First-principles data

crystal & symmetry & system & theory & remark & dipolar hyperfine constant T(¹⁸³W) (A∥ = A$_{iso}$ + 2T) [MHz] \\
\hline
monoclinic HfO2 & P21/c & W on Hf's site next to Y on Hf's site, charge -1, spin 1, about C1 symmetry, nucleus: W with 7 O at 1.99 to 2.19 Å, part of the defect and with the most spin & HSE06 & transition-metal guests' couplings missed their lab check; the orbital term is left out, and may be large; the isotropic part lacks core polarization; in a test radical the isotropic part was over 25% off the all-electron value & 10.0 \\